First-principles data

Task: estimate the DFT (r2SCAN) result for an In vacancy with added H near the interface of amorphous Al2O3 on amorphous In3GaZn2O8 (2.3 Å into the amorphous In3GaZn2O8 from interface 1) (remark: one site in one model; shallow levels aren't counted; the passivant doesn't stay bonded at the defect; the defect moves or rebonds away from this site; includes a wider rearrangement of the stack).
Answer: thermodynamically stable charge state with E_F at the valence band maximum of amorphous In3GaZn2O8 1 e and stable charge state at the CBM of amorphous In3GaZn2O8 -2 e

Q: What does HISS give for an O vacancy near the interface of amorphous HfO2 on amorphous In3GaZn2O8 (6.6 Å into the amorphous In3GaZn2O8 from interface 2, at a site bonded to 1 Ga + 1 In + 1 Zn) (remark: one site in one model; shallow levels aren't counted; the defect moves or rebonds away from this site; a nearby site is lower; a lower state of another sort isn't counted; a lower structure may be missing)?
A: The thermodynamically stable charge state with E_F at the valence band maximum of amorphous In3GaZn2O8 is 2 e and the stable charge state at the CBM of amorphous In3GaZn2O8 is 0.00 e.